compound & theory & segregation energy from the bulk [eV] & shift of the electron barrier [eV] \\
\hline
Si-site Al at the junction of amorphous Ti0.50(Si,Ge)0.50 with Si0.5Ge0.5 (sample no. 4, layer 3, site no. 1, local environment: 3 Ge, 1 Si) & HSE06+SOC & -0.85 & 0.347 \\
As substituting for Si on the film side of the interface between Si and amorphous Ti0.50Si0.50 (sample 6, site 10, coordinated by 4 Ti and 4 Si) & HSE06+SOC & -0.57 & -0.03 \\